Simulation summary

Q: What does DFT (PBEsol) give for Cu2 Ga1 Zr1 (#225)?
A: The lowest optical phonon at the zone centre (negative if imaginary) is 140.0 cm⁻¹.

Q: What does MACE-MPA-0+D3(BJ) (machine-learned potential) give for Au1 S4 Sc1 Sn1 (#74)?
A: The shear modulus (Hill average) is 18.21 GPa, the Young's modulus (Hill average) is 51.26 GPa, the highest zone-centre vibration of the computed cell is 365.8 cm⁻¹, the Poisson's ratio (Hill average) is 0.407, the longitudinal speed of sound in a polycrystal is 4.647 km/s and the transverse speed of sound in a polycrystal is 1.839 km/s.

Task: estimate the r2SCAN meta-GGA result for a film, in (110) orientation, of Mo1 Ti1 V2 (roughly 9 angstroms thick).
Answer: density of states within about 0.2 eV of the Fermi level 1.563 states/eV per atom

Task: estimate the HSE06 hybrid DFT result for gallium substituting for tin in Ag6 In1 Sn1 (#187) (1 out of 6).
Answer: substitution energy 0.02 eV